Computed values

Formula & Space group & Functional & Calculated density [g/cm³] & Formation energy ΔEcp relative to the most competing phases [meV atom⁻¹] & Cohesion energy [eV/atom] \\
\hline
Cs₂TeS₂ & #36 & GGA-PBE & 3.96 & -12 & 2.84 \\